Simulation summary

Compound	Space group	System	Method	Remark	Result
Ir3Ge7-type Mo<sub>3</sub>Sb<sub>7</sub>	-	uniaxial [001] strain of -1%	r²SCAN	-	density of states within about 0.4 eV of the Fermi level 0.808 states/eV per atom; energy relative to the unstrained cell 0.927 meV/atom; uniaxial stress, positive in tension -1.249 GPa
CuV<sub>2</sub>O<sub>6</sub>	P-1	uniaxial [001] strain of +1%	MACE-MPA-0+D3(BJ) (machine-learned potential)	-	energy relative to the unstrained cell 0.214 meV/atom; uniaxial stress, positive in tension 0.563 GPa
Ag2ZnSiS2Te2	Fmm2	-	SG4	-	density of states within about 0.4 eV of the Fermi level 0.074 states/eV per atom
In2Sc3GaN6	Pm	-	LDA	doubtful: it includes the strain energy of another functional's geometry	formation energy -1.15 eV/atom
Nb6Mn7	R-3m	-	PBEsol	-	calculated band gap 0.00 eV
Al<sub>3</sub>SbAs<sub>2</sub>	P-3m1	P-3m1 atomic arrangement with 33% mixed pairs	TPSS	-	density of states within about 0.4 eV of the Fermi level 0.304 states/eV per atom
MgZnGa	I4mm	-	LDA	-	density of states within about 0.2 eV of the Fermi level 0.367 states/eV per atom
NaHg	Pm-3m	-	PBEsol	-	density of states within about 0.2 eV of the Fermi level 0.407 states/eV per atom; mean Fermi velocity 10.70 10⁵ m/s; energy relative to the Cmcm structure 17.48 meV/atom